[DFT (r2SCAN)] initially clean TiN(100) in which N is replaced by 3 Cl, 2.8 per square nanometre, recoil ejection of TiCl from the surface, kick along the outward normal to the group TiCl as a whole with ligands that it shared with its neighbours, which has 1 Ti-N, 3 Ti-Cl and 1 Cl-Ti bonds to the surface and whose Ti lies 0.48 Å below the highest atom, 0.71 nm² cell at 0 K: Ti–N bond length to the surface before the recoil = 1.98 angstrom, mean length of its Ti–Cl bonds with the surface prior to the kick = 2.38 angstrom, Cl–Ti bond length to the surface before the recoil = 2.48 angstrom, r(Ti–Cl) within the group, before the kick = 2.37 angstrom, net Bader (AIM) charge on the group in the pre-recoil state = 1.10 e, q_Bader of the kicked Ti (before the kick) = 1.74 e